monoclinic BiSb<sub>5</sub>SeTe<sub>8</sub> (Cm), 2D sheet, layer count 1 by rVV10 => formation enthalpy -0.06 eV per atom
rhombohedral Pt<sub>3</sub>RhSc<sub>3</sub> (R-3), zirconium atom occupying a scandium lattice site (Zr<sub>Sc</sub>), x_Zr = 16.7% by hybrid DFT (HSE06) => DOS near E<sub>F</sub> (about ±0.4 eV) 0.397 states/eV per atom